Relaxed structures from a DFT study of Zn at the Σ5 (310)[001] symmetric tilt grain boundary in bcc W

They can include metastable forms and reference structures, such as a clean host or a free molecule. Learned potentials proposed many of the starting structures, and made any amorphous part.

A periodic cell (W129Zn), relaxed in r2SCAN with the first 15 atoms held:
130
Lattice="7.9225 5.0106 0 -7.9225 5.0106 0 0 0 26.6772" pbc="T T T"
W -6.338 4.475 0
W -3.169 4.475 0
W 0 4.475 0
W 3.169 4.476 0
W 6.338 4.475 0
W 0.373 1.506 1.23
W -4.381 6.518 1.23
W -1.212 6.517 1.23
W 1.957 6.517 1.23
W 5.126 6.517 1.23
W -0.372 1.506 25.447
W -5.125 6.518 25.447
W -1.957 6.517 25.447
W 1.212 6.517 25.447
W 4.381 6.517 25.447
W -1.29 3.515 2.149
W 5.048 3.515 2.149
W -4.459 3.515 2.15
W 1.879 3.515 2.151
W 0.295 8.527 2.153
W -6.038 5.502 3.165
W -2.869 5.503 3.171
W 0.299 5.502 3.165
W 3.469 5.502 3.168
W 6.638 5.502 3.167
W -2.872 2.514 4.179
W 0.296 2.515 4.181
W 3.467 2.513 4.178
W -1.286 7.524 4.18
W 1.882 7.526 4.179
W -4.461 4.513 5.17
W -1.294 4.513 5.169
W 1.875 4.515 5.171
W 5.046 4.512 5.169
W 0.293 9.523 5.173
W -1.293 1.505 6.168
W 1.876 1.505 6.163
W -2.878 6.519 6.183
W 0.288 6.516 6.165
W 3.461 6.516 6.167
W -2.878 3.512 7.18
W 0.289 3.51 7.185
W 3.461 3.506 7.172
W -1.296 8.521 7.18
W 1.873 8.521 7.183
W 0.286 0.503 8.178
W -4.468 5.515 8.177
W -1.303 5.519 8.181
W 1.863 5.515 8.173
W 5.041 5.517 8.175
W -1.297 2.502 9.171
W 1.869 2.495 9.162
W -2.884 7.53 9.216
W 0.283 7.507 9.172
W 3.459 7.519 9.168
W 3.416 4.545 10.127
W -6.06 4.52 10.18
W -2.883 4.516 10.188
W 0.269 4.528 10.188
W 6.626 4.526 10.181
W 0.278 1.496 11.199
W -4.487 6.494 11.193
W -1.332 6.516 11.222
W 1.858 6.511 11.192
W 5.025 6.473 11.207
Zn 4.967 3.566 12.026
W -4.413 3.494 12.101
W -1.23 3.484 12.108
W 1.954 3.513 12.09
W 0.337 8.51 12.104
W -6.331 5.526 13.341
W -3.163 5.506 13.317
W -0.007 5.54 13.341
W 3.175 5.551 13.348
W 6.319 5.51 13.374
W 4.452 3.466 14.55
W -5.101 3.49 14.568
W -1.937 3.489 14.572
W 1.213 3.481 14.553
W -0.33 8.5 14.579
W -0.286 1.48 15.473
W -5.023 6.504 15.458
W -1.856 6.489 15.479
W 1.311 6.488 15.482
W 4.481 6.494 15.484
W -6.62 4.512 16.498
W -3.455 4.51 16.499
W -0.279 4.507 16.497
W 2.901 4.496 16.47
W 6.048 4.498 16.495
W -1.872 2.483 17.51
W 1.301 2.489 17.506
W -3.454 7.495 17.506
W -0.287 7.495 17.515
W 2.882 7.491 17.51
W -0.289 0.49 18.496
W -5.042 5.502 18.496
W -1.875 5.498 18.5
W 1.296 5.499 18.499
W 4.465 5.497 18.496
W -3.461 3.498 19.497
W -0.291 3.498 19.495
W 2.878 3.5 19.489
W -1.877 8.507 19.496
W 1.293 8.511 19.497
W -1.878 1.493 20.511
W 1.291 1.493 20.51
W -3.462 6.503 20.51
W -0.292 6.503 20.511
W 2.875 6.503 20.511
W -5.049 4.504 21.507
W -1.88 4.503 21.508
W 1.29 4.502 21.508
W 4.458 4.503 21.508
W -0.295 9.514 21.508
W -3.47 2.506 22.499
W -0.3 2.506 22.498
W 2.869 2.506 22.497
W -1.885 7.516 22.498
W 1.284 7.516 22.497
W -6.639 5.497 23.511
W -3.47 5.497 23.511
W -0.301 5.497 23.512
W 2.868 5.497 23.512
W 6.037 5.497 23.511
W -5.051 3.512 24.528
W -1.882 3.512 24.528
W 1.287 3.512 24.528
W 4.456 3.512 24.528
W -0.297 8.523 24.529

A periodic cell (W129Zn), relaxed in r2SCAN with the first 15 atoms held:
130
Lattice="7.9225 5.0106 0 -7.9225 5.0106 0 0 0 26.6772" pbc="T T T"
W -6.338 4.475 0
W -3.169 4.475 0
W 0 4.475 0
W 3.169 4.476 0
W 6.338 4.475 0
W 0.373 1.506 1.23
W -4.381 6.518 1.23
W -1.212 6.517 1.23
W 1.957 6.517 1.23
W 5.126 6.517 1.23
W -0.372 1.506 25.447
W -5.125 6.518 25.447
W -1.957 6.517 25.447
W 1.212 6.517 25.447
W 4.381 6.517 25.447
W -4.453 3.511 2.148
W 1.886 3.511 2.149
W 5.054 3.512 2.15
W 0.3 8.523 2.15
W -1.283 3.511 2.152
W -6.03 5.498 3.166
W -2.862 5.496 3.164
W 0.309 5.496 3.163
W 3.478 5.498 3.165
W 6.646 5.496 3.165
W -2.861 2.506 4.178
W 0.308 2.506 4.177
W 3.476 2.508 4.181
W -1.276 7.516 4.178
W 1.893 7.519 4.179
W -4.447 4.504 5.166
W -1.278 4.506 5.176
W 1.889 4.504 5.164
W 5.06 4.504 5.168
W 0.306 9.514 5.169
W -1.275 1.493 6.163
W 1.895 1.494 6.166
W -2.859 6.504 6.16
W 0.309 6.503 6.157
W 3.478 6.503 6.167
W -2.858 3.498 7.171
W 0.311 3.499 7.174
W 3.476 3.499 7.178
W -1.275 8.511 7.176
W 1.895 8.51 7.177
W 0.305 0.496 8.179
W -4.451 5.497 8.174
W -1.277 5.513 8.202
W 1.894 5.495 8.17
W 5.061 5.505 8.175
W 0.33 7.507 9.147
W -1.273 2.477 9.167
W 1.895 2.484 9.167
W -2.877 7.509 9.153
W 3.485 7.497 9.165
W -6.037 4.515 10.182
W -2.872 4.483 10.156
W 0.323 4.491 10.166
W 3.485 4.512 10.185
W 6.656 4.481 10.181
W 0.3 1.497 11.208
Zn -1.3 6.449 11.157
W -4.415 6.499 11.196
W 1.845 6.494 11.18
W 5.043 6.486 11.197
W -4.387 3.491 12.099
W -1.226 3.54 12.091
W 1.965 3.501 12.109
W 5.159 3.482 12.133
W 0.393 8.503 12.114
W 6.331 5.544 13.33
W 3.18 5.556 13.327
W -6.356 5.53 13.357
W -3.23 5.507 13.392
W 0.006 5.6 13.373
W -5.128 3.493 14.566
W -1.956 3.492 14.568
W 1.195 3.531 14.553
W 4.371 3.51 14.553
W -0.376 8.523 14.569
W -0.303 1.5 15.483
W -5.059 6.508 15.481
W -1.889 6.513 15.464
W 1.279 6.507 15.487
W 4.448 6.505 15.49
W -6.646 4.523 16.502
W -3.477 4.52 16.5
W -0.316 4.526 16.499
W 2.855 4.521 16.498
W 6.026 4.522 16.501
W -1.896 2.499 17.514
W 1.272 2.502 17.509
W -3.481 7.509 17.507
W -0.313 7.513 17.509
W 2.858 7.512 17.516
W -0.31 0.502 18.502
W -5.064 5.513 18.501
W -1.895 5.513 18.498
W 1.274 5.513 18.501
W 4.444 5.51 18.503
W -3.479 3.509 19.499
W -0.31 3.511 19.498
W 2.858 3.51 19.498
W -1.895 8.52 19.498
W 1.274 8.521 19.499
W -1.895 1.502 20.514
W 1.274 1.503 20.512
W -3.48 6.513 20.512
W -0.31 6.514 20.512
W 2.858 6.513 20.513
W -5.062 4.511 21.51
W -1.893 4.511 21.509
W 1.276 4.51 21.51
W 4.445 4.51 21.509
W -0.309 9.522 21.509
W -3.48 2.512 22.5
W -0.311 2.512 22.5
W 2.858 2.512 22.5
W -1.896 7.522 22.5
W 1.273 7.522 22.499
W -6.646 5.501 23.512
W -3.477 5.501 23.512
W -0.308 5.501 23.512
W 2.861 5.501 23.512
W 6.03 5.501 23.513
W -5.055 3.514 24.529
W -1.886 3.514 24.53
W 1.283 3.514 24.529
W 4.452 3.514 24.529
W -0.301 8.525 24.529

A periodic cell (W129Zn), relaxed in r2SCAN with the first 15 atoms held:
130
Lattice="7.9225 5.0106 0 -7.9225 5.0106 0 0 0 26.6772" pbc="T T T"
W -6.338 4.475 0
W -3.169 4.475 0
W 0 4.475 0
W 3.169 4.476 0
W 6.338 4.475 0
W 0.373 1.506 1.23
W -4.381 6.518 1.23
W -1.212 6.517 1.23
W 1.957 6.517 1.23
W 5.126 6.517 1.23
W -0.372 1.506 25.447
W -5.125 6.518 25.447
W -1.957 6.517 25.447
W 1.212 6.517 25.447
W 4.381 6.517 25.447
W -4.453 3.512 2.148
W -1.285 3.513 2.148
W 1.885 3.513 2.149
W 5.054 3.513 2.148
W 0.3 8.524 2.15
W -6.029 5.498 3.165
W -2.86 5.499 3.164
W 0.308 5.498 3.166
W 3.477 5.499 3.166
W 6.646 5.499 3.164
W -2.858 2.51 4.178
W 0.31 2.509 4.178
W 3.479 2.51 4.178
W -1.274 7.521 4.178
W 1.896 7.52 4.178
W -4.446 4.507 5.166
W -1.276 4.507 5.166
W 1.894 4.509 5.167
W 5.063 4.509 5.166
W 0.309 9.519 5.169
W -1.271 1.497 6.164
W 1.897 1.5 6.165
W -2.856 6.51 6.161
W 0.314 6.511 6.166
W 3.482 6.509 6.166
W -2.855 3.505 7.181
W 0.316 3.504 7.176
W 3.485 3.504 7.178
W -1.271 8.515 7.181
W 1.899 8.516 7.178
W 0.314 0.494 8.179
W -4.44 5.505 8.168
W -1.272 5.503 8.167
W 1.897 5.508 8.178
W 5.064 5.508 8.177
W -1.265 2.489 9.16
W 1.899 2.496 9.164
W -2.856 7.504 9.158
W 0.317 7.506 9.171
W 3.484 7.507 9.171
W -6.02 4.517 10.181
W -2.843 4.515 10.176
W 0.324 4.51 10.176
W 3.486 4.517 10.181
W 6.646 4.518 10.18
W 0.297 1.488 11.201
W -4.442 6.497 11.164
W -1.264 6.492 11.168
W 1.901 6.499 11.203
W 5.053 6.503 11.203
W -4.353 3.517 12.118
W -1.193 3.488 12.113
W 1.983 3.481 12.115
W 5.143 3.479 12.11
W 0.377 8.505 12.113
W -6.318 5.511 13.323
W 3.162 5.525 13.339
W 6.342 5.526 13.338
Zn -3.175 5.673 13.34
W -0.024 5.511 13.353
W -5.147 3.49 14.564
W -1.99 3.521 14.559
W 1.204 3.495 14.564
W 4.362 3.479 14.568
W -0.399 8.492 14.563
W -0.321 1.49 15.474
W -5.08 6.493 15.508
W -1.9 6.5 15.512
W 1.283 6.5 15.475
W 4.45 6.504 15.472
W -6.665 4.512 16.502
W -3.498 4.516 16.502
W -0.321 4.518 16.495
W 2.858 4.52 16.497
W 6.018 4.518 16.496
W -1.9 2.498 17.507
W 1.267 2.498 17.506
W -3.481 7.506 17.519
W -0.315 7.507 17.513
W 2.849 7.501 17.517
W -0.316 0.497 18.499
W -5.069 5.504 18.511
W -1.901 5.506 18.509
W 1.267 5.506 18.498
W 4.439 5.508 18.5
W -3.484 3.506 19.496
W -0.316 3.506 19.499
W 2.854 3.506 19.496
W -1.901 8.516 19.499
W 1.267 8.516 19.501
W -1.899 1.499 20.511
W 1.269 1.501 20.511
W -3.483 6.51 20.516
W -0.313 6.51 20.512
W 2.855 6.508 20.513
W -5.064 4.507 21.511
W -1.895 4.507 21.51
W 1.274 4.509 21.508
W 4.442 4.509 21.51
W -0.311 9.52 21.509
W -3.482 2.51 22.499
W -0.314 2.509 22.5
W 2.856 2.51 22.5
W -1.897 7.52 22.499
W 1.271 7.519 22.499
W -6.647 5.499 23.511
W -3.478 5.5 23.513
W -0.309 5.499 23.512
W 2.86 5.5 23.513
W 6.029 5.499 23.512
W -5.056 3.513 24.53
W -1.888 3.513 24.529
W 1.281 3.513 24.527
W 4.45 3.514 24.529
W -0.303 8.523 24.528

A periodic cell (W129Zn), relaxed in r2SCAN with the first 15 atoms held:
130
Lattice="7.9225 5.0106 0 -7.9225 5.0106 0 0 0 26.6772" pbc="T T T"
W -6.338 4.475 0
W -3.169 4.475 0
W 0 4.475 0
W 3.169 4.476 0
W 6.338 4.475 0
W 0.373 1.506 1.23
W -4.381 6.518 1.23
W -1.212 6.517 1.23
W 1.957 6.517 1.23
W 5.126 6.517 1.23
W -0.372 1.506 25.447
W -5.125 6.518 25.447
W -1.957 6.517 25.447
W 1.212 6.517 25.447
W 4.381 6.517 25.447
W -1.285 3.513 2.148
W 5.052 3.512 2.148
W 0.299 8.523 2.147
W -4.454 3.514 2.151
W 1.883 3.515 2.151
W -6.032 5.501 3.167
W -2.862 5.497 3.164
W 0.306 5.497 3.164
W 3.476 5.499 3.168
W 6.644 5.498 3.165
W -2.861 2.508 4.179
W 0.306 2.509 4.179
W 3.478 2.509 4.175
W -1.277 7.522 4.186
W 1.892 7.52 4.176
W -4.45 4.506 5.17
W -1.281 4.507 5.168
W 1.891 4.506 5.17
W 5.059 4.505 5.162
W 0.303 9.516 5.16
W -1.278 1.499 6.162
W 1.893 1.499 6.164
W -2.863 6.51 6.161
W 0.307 6.507 6.158
W 3.474 6.509 6.164
W -2.862 3.51 7.177
W 0.305 3.511 7.179
W 3.475 3.5 7.176
W -1.276 8.521 7.209
W 1.894 8.511 7.174
W 0.323 0.511 8.143
W -4.447 5.506 8.175
W -1.281 5.495 8.176
W 1.885 5.507 8.175
W 5.046 5.515 8.162
W 0.326 7.482 9.148
W -1.282 2.457 9.183
W 1.885 2.497 9.165
W -2.878 7.493 9.161
W 3.48 7.505 9.167
Zn 6.674 4.522 10.121
W -6.075 4.521 10.171
W -2.875 4.516 10.177
W 0.308 4.517 10.177
W 3.503 4.52 10.172
W 0.301 1.51 11.209
W -4.456 6.506 11.19
W -1.286 6.524 11.165
W 1.873 6.503 11.195
W 5.033 6.512 11.219
W -4.4 3.503 12.101
W -1.226 3.509 12.105
W 1.955 3.498 12.103
W 5.113 3.484 12.098
W 0.363 8.507 12.116
W -6.344 5.523 13.336
W -3.174 5.543 13.328
W 3.167 5.55 13.333
W 6.33 5.524 13.337
W -0.003 5.553 13.333
W 4.385 3.487 14.543
W -5.126 3.49 14.568
W -1.96 3.5 14.566
W 1.214 3.5 14.559
W -0.366 8.495 14.569
W -0.301 1.487 15.472
W -5.056 6.498 15.481
W -1.886 6.499 15.484
W 1.285 6.499 15.487
W 4.456 6.494 15.482
W -6.644 4.516 16.501
W -3.476 4.513 16.499
W -0.307 4.512 16.496
W 2.865 4.513 16.498
W 6.032 4.513 16.5
W -1.892 2.491 17.511
W 1.276 2.492 17.509
W -3.478 7.503 17.508
W -0.307 7.503 17.512
W 2.863 7.503 17.513
W -0.306 0.494 18.499
W -5.06 5.504 18.501
W -1.891 5.503 18.501
W 1.279 5.503 18.5
W 4.449 5.503 18.5
W -3.476 3.503 19.498
W -0.308 3.503 19.497
W 2.862 3.502 19.498
W -1.892 8.513 19.498
W 1.277 8.513 19.498
W -1.892 1.496 20.512
W 1.277 1.497 20.512
W -3.477 6.507 20.511
W -0.308 6.507 20.513
W 2.861 6.507 20.512
W -5.06 4.506 21.51
W -1.891 4.506 21.51
W 1.278 4.506 21.509
W 4.447 4.506 21.509
W -0.306 9.517 21.509
W -3.479 2.508 22.499
W -0.309 2.508 22.499
W 2.86 2.508 22.499
W -1.894 7.519 22.499
W 1.275 7.518 22.499
W -6.644 5.498 23.512
W -3.476 5.498 23.512
W -0.307 5.498 23.512
W 2.862 5.498 23.512
W 6.031 5.499 23.512
W -5.055 3.512 24.529
W -1.886 3.512 24.529
W 1.283 3.513 24.528
W 4.451 3.512 24.529
W -0.302 8.523 24.529

A periodic cell (W130Zn), relaxed in r2SCAN with the first 15 atoms held:
131
Lattice="7.9225 5.0106 0 -7.9225 5.0106 0 0 0 26.6772" pbc="T T T"
W -6.338 4.475 0
W -3.169 4.475 0
W 0 4.475 0
W 3.169 4.476 0
W 6.338 4.475 0
W 0.373 1.506 1.23
W -4.381 6.518 1.23
W -1.212 6.517 1.23
W 1.957 6.517 1.23
W 5.126 6.517 1.23
W -0.372 1.506 25.447
W -5.125 6.518 25.447
W -1.957 6.517 25.447
W 1.212 6.517 25.447
W 4.381 6.517 25.447
W -4.466 3.512 2.136
W -1.298 3.512 2.135
W 1.872 3.513 2.136
W 5.041 3.512 2.136
W 0.288 8.523 2.138
W -6.047 5.497 3.149
W 0.292 5.497 3.15
W -2.878 5.499 3.15
W 3.46 5.497 3.151
W 6.629 5.497 3.152
W -2.885 2.509 4.16
W 0.284 2.509 4.159
W 3.453 2.51 4.158
W -1.3 7.52 4.159
W 1.869 7.521 4.16
W -4.478 4.505 5.141
W -1.31 4.508 5.142
W 1.86 4.508 5.143
W 5.03 4.507 5.144
W 0.275 9.517 5.146
W -1.313 1.498 6.139
W 1.855 1.497 6.132
W -2.898 6.51 6.137
W 0.273 6.51 6.134
W 3.443 6.509 6.14
W -2.903 3.5 7.147
W 0.263 3.503 7.141
W 3.436 3.504 7.146
W -1.317 8.517 7.148
W 1.853 8.514 7.15
W 0.258 0.493 8.146
W -4.498 5.497 8.128
W -1.337 5.511 8.134
W 1.844 5.512 8.137
W 5.014 5.503 8.148
W -1.334 2.485 9.131
W 1.831 2.494 9.103
W -2.912 7.506 9.129
W 0.256 7.503 9.13
W 3.428 7.5 9.135
W -6.094 4.5 10.145
W -2.921 4.5 10.138
W 0.209 4.541 10.091
W 3.42 4.518 10.133
W 6.59 4.508 10.149
W -4.518 6.471 11.042
W 0.23 1.471 11.164
W -1.356 6.502 11.171
W 1.842 6.51 11.164
W 5.001 6.491 11.18
W 1.708 3.598 11.928
W -4.44 3.483 12.088
W -1.286 3.484 12.082
W 5.068 3.517 12.103
W 0.29 8.474 12.077
Zn 3.169 2.316 13.339
W -6.412 5.431 13.339
W -3.098 5.43 13.337
W 3.166 5.463 13.339
W -0.014 5.556 13.33
W 6.349 5.557 13.347
W -5.071 3.485 14.589
W -1.877 3.463 14.6
W 1.269 3.518 14.574
W -0.302 8.496 14.595
W 4.627 3.602 14.75
W -0.232 1.493 15.505
W -1.819 6.483 15.511
W 1.332 6.493 15.495
W 4.491 6.513 15.512
W -4.994 6.473 15.636
W -6.588 4.502 16.539
W -3.415 4.502 16.532
W -0.255 4.51 16.528
W 2.915 4.519 16.544
W 6.126 4.543 16.586
W -1.841 2.494 17.548
W 1.326 2.498 17.549
W -0.251 7.498 17.546
W 2.908 7.502 17.542
W -3.417 7.506 17.574
W -0.25 0.502 18.543
W -5.012 5.499 18.549
W -1.845 5.505 18.53
W 1.321 5.505 18.528
W 4.491 5.513 18.539
W -3.439 3.505 19.526
W -0.269 3.507 19.529
W 2.9 3.505 19.531
W -1.848 8.515 19.535
W 1.318 8.512 19.529
W -1.859 1.5 20.544
W 1.313 1.5 20.541
W -3.441 6.508 20.545
W -0.273 6.509 20.539
W 2.894 6.509 20.538
W -5.031 4.506 21.536
W -1.863 4.507 21.531
W 1.305 4.508 21.532
W 4.475 4.508 21.533
W -0.277 9.518 21.535
W -3.456 2.509 22.517
W -0.287 2.509 22.519
W 2.883 2.51 22.519
W -1.871 7.519 22.519
W 1.298 7.519 22.518
W -6.631 5.498 23.527
W -3.462 5.497 23.528
W -0.293 5.497 23.525
W 2.876 5.498 23.526
W 6.045 5.497 23.527
W -5.043 3.512 24.543
W -1.875 3.513 24.54
W 1.294 3.512 24.542
W 4.464 3.513 24.541
W -0.29 8.523 24.543

A periodic cell (W130Zn), relaxed in r2SCAN with the first 15 atoms held:
131
Lattice="7.9225 5.0106 0 -7.9225 5.0106 0 0 0 26.6772" pbc="T T T"
W -6.338 4.475 0
W -3.169 4.475 0
W 0 4.475 0
W 3.169 4.476 0
W 6.338 4.475 0
W 0.373 1.506 1.23
W -4.381 6.518 1.23
W -1.212 6.517 1.23
W 1.957 6.517 1.23
W 5.126 6.517 1.23
W -0.372 1.506 25.447
W -5.125 6.518 25.447
W -1.957 6.517 25.447
W 1.212 6.517 25.447
W 4.381 6.517 25.447
W -4.432 3.501 2.134
W -1.263 3.501 2.137
W 1.906 3.502 2.136
W 5.075 3.502 2.136
W 0.322 8.512 2.137
W -5.994 5.483 3.146
W -2.825 5.483 3.149
W 0.343 5.481 3.149
W 3.512 5.482 3.148
W 6.683 5.482 3.147
W -2.806 2.486 4.16
W 0.362 2.488 4.16
W 3.531 2.487 4.157
W -1.221 7.497 4.156
W 1.947 7.497 4.159
W -4.381 4.477 5.135
W -1.211 4.482 5.142
W 1.955 4.481 5.14
W 5.126 4.479 5.136
W 0.374 9.489 5.138
W -1.193 1.466 6.131
W 1.975 1.464 6.13
W -2.776 6.475 6.136
W 0.391 6.473 6.139
W 3.558 6.474 6.136
W -2.758 3.46 7.148
W 3.573 3.47 7.138
W -1.167 8.479 7.137
W 1.996 8.474 7.148
W 0.404 3.465 7.151
W 0.423 0.442 8.126
W -4.324 5.452 8.112
W -1.161 5.463 8.143
W 1.991 5.46 8.142
W 5.166 5.45 8.124
W -1.149 2.45 9.117
W 2.017 2.45 9.104
W 3.604 7.448 9.121
W -2.711 7.475 9.101
W 0.44 7.454 9.139
W -5.841 4.435 10.129
W -2.702 4.438 10.149
W 6.795 4.445 10.137
W 3.573 4.461 10.137
W 0.426 4.447 10.177
W -4.205 6.516 10.986
W 0.483 1.377 11.089
W 5.178 6.389 11.069
W 1.988 6.442 11.155
W -1.138 6.476 11.158
W 2.067 3.392 12.139
W 5.22 3.522 12.105
W -4.124 3.269 12.16
W -1.035 3.357 12.155
W 0.593 8.536 12.154
Zn -5.405 5.371 12.721
W -2.892 5.546 13.207
W 0.047 5.536 13.306
W 3.069 5.547 13.389
W 5.9 5.726 13.491
W 0.495 1.052 13.718
W -0.555 8.572 14.545
W -1.993 3.542 14.598
W 4.243 3.48 14.556
W -5.315 3.595 14.562
W 1.143 3.565 14.623
W -5.235 6.522 15.47
W -1.992 6.526 15.497
W 1.161 6.578 15.498
W 4.282 6.59 15.549
W -0.563 1.588 15.813
W -6.823 4.565 16.53
W -3.62 4.571 16.493
W 2.752 4.567 16.535
W 5.853 4.522 16.556
W -0.416 4.574 16.566
W -3.604 7.531 17.529
W -0.433 7.547 17.54
W 2.727 7.562 17.544
W -2.061 2.572 17.614
W 1.185 2.554 17.581
W -5.171 5.545 18.523
W -2.003 5.546 18.53
W 4.325 5.543 18.546
W 1.174 5.554 18.534
W -0.426 0.522 18.586
W 2.773 3.537 19.531
W -3.592 3.551 19.54
W -1.995 8.541 19.53
W 1.172 8.551 19.527
W -0.401 3.547 19.551
W 1.198 1.529 20.546
W -3.56 6.538 20.537
W -0.391 6.54 20.537
W 2.777 6.538 20.542
W -1.979 1.528 20.552
W -5.13 4.532 21.534
W -1.958 4.533 21.536
W 1.214 4.534 21.535
W 4.381 4.53 21.535
W -0.373 9.538 21.545
W -3.535 2.531 22.522
W -0.363 2.528 22.522
W 2.806 2.527 22.519
W -1.949 7.537 22.518
W 1.219 7.54 22.519
W -6.682 5.512 23.528
W -3.513 5.512 23.526
W -0.344 5.512 23.525
W 2.824 5.511 23.527
W 5.994 5.511 23.529
W -5.077 3.52 24.54
W -1.907 3.519 24.541
W 1.263 3.519 24.54
W 4.432 3.518 24.54
W -0.322 8.528 24.543

A slab (W129Zn), relaxed in r2SCAN with the first 15 atoms held:
130
Lattice="7.9225 5.0106 0 -7.9225 5.0106 0 0 0 37.97" pbc="T T F"
W -0.352 1.51 18.25
W -5.105 6.521 18.25
W -1.937 6.521 18.25
W 1.232 6.521 18.25
W 4.401 6.521 18.25
W -6.332 4.482 19.484
W -3.163 4.482 19.484
W 0.006 4.482 19.484
W 3.174 4.482 19.484
W 6.343 4.482 19.484
W 0.369 1.511 20.71
W -4.384 6.522 20.71
W -1.216 6.522 20.71
W 1.953 6.522 20.71
W 5.122 6.522 20.71
W -6.628 5.439 6.497
W -3.459 5.439 6.497
W -0.29 5.439 6.497
W 2.879 5.439 6.497
W 6.048 5.439 6.497
W -5.046 3.554 7.309
W -1.877 3.554 7.309
W 1.292 3.554 7.309
W 4.461 3.554 7.309
W -0.293 8.565 7.309
W -0.291 1.513 8.282
W -5.045 6.524 8.282
W -1.876 6.524 8.282
W 1.293 6.524 8.282
W 4.462 6.524 8.282
W -6.627 4.502 9.321
W -3.458 4.502 9.321
W -0.289 4.502 9.321
W 2.88 4.502 9.321
W 6.049 4.502 9.321
W -1.874 2.493 10.307
W 1.295 2.493 10.307
W -3.458 7.504 10.307
W -0.289 7.504 10.307
W 2.88 7.504 10.307
W -0.293 0.5 11.31
W -5.046 5.51 11.31
W -1.877 5.51 11.31
W 1.292 5.51 11.31
W 4.461 5.51 11.31
W -3.465 3.51 12.311
W -0.295 3.51 12.311
W 2.873 3.51 12.311
W -1.88 8.521 12.311
W 1.289 8.521 12.311
W -1.874 1.505 13.316
W 1.295 1.505 13.316
W -3.458 6.515 13.316
W -0.289 6.515 13.316
W 2.88 6.515 13.316
W -5.042 4.514 14.317
W -1.873 4.514 14.317
W 1.296 4.515 14.317
W 4.465 4.514 14.317
W -0.288 9.525 14.317
W -3.462 2.517 15.304
W -0.293 2.517 15.304
W 2.876 2.517 15.304
W -1.877 7.527 15.304
W 1.292 7.527 15.304
W -6.629 5.504 16.316
W -3.46 5.504 16.317
W -0.292 5.504 16.317
W 2.877 5.504 16.317
W 6.047 5.504 16.316
W -5.04 3.517 17.336
W -1.871 3.517 17.336
W 1.299 3.517 17.337
W 4.468 3.518 17.337
W -0.286 8.528 17.336
W -4.455 3.518 21.63
W -1.286 3.518 21.629
W 1.883 3.518 21.632
W 5.052 3.517 21.63
W 0.298 8.528 21.632
W -6.035 5.503 22.647
W 0.302 5.502 22.647
W 6.641 5.504 22.649
W -2.867 5.504 22.652
W 3.471 5.504 22.65
W -2.866 2.513 23.658
W 0.303 2.514 23.66
W 3.472 2.512 23.66
W -1.281 7.523 23.66
W 1.889 7.525 23.659
W -4.452 4.507 24.646
W -1.285 4.506 24.645
W 5.054 4.51 24.648
W 1.884 4.512 24.651
W 0.302 9.521 24.651
W -1.286 1.502 25.649
W 1.885 1.502 25.642
W 0.298 6.512 25.642
W 3.469 6.512 25.65
W -2.869 6.512 25.658
W -2.864 3.503 26.659
W 0.308 3.504 26.661
W 3.476 3.503 26.652
W -1.283 8.515 26.652
W 1.886 8.515 26.66
W -4.451 5.498 27.644
W -1.279 5.497 27.643
W 0.304 0.485 27.653
W 1.89 5.495 27.653
W 5.058 5.496 27.657
W -1.283 2.496 28.645
W 1.894 2.482 28.637
W 0.297 7.492 28.637
W 3.473 7.506 28.645
W -2.866 7.51 28.67
W -6.05 4.513 29.691
W -2.868 4.51 29.7
W 0.311 4.513 29.695
W 3.457 4.525 29.66
W 6.647 4.526 29.66
W 0.294 1.557 30.648
W -4.489 6.524 30.602
W -1.25 6.531 30.599
W 1.89 6.569 30.649
W 5.054 6.532 30.672
W -4.443 3.411 31.468
W -1.289 3.408 31.468
W 1.918 3.461 31.462
W 0.272 8.476 31.46
Zn 5.049 3.504 31.563
